Simulation summary

compound, symmetry, theory, mean atomic volume [Å³ per atom]
β-sodium azide, -, rMS-RPBEl, 16.3
triclinic Ag2Sn3GeAs6, "P1, No. 1", r2SCAN, 26.8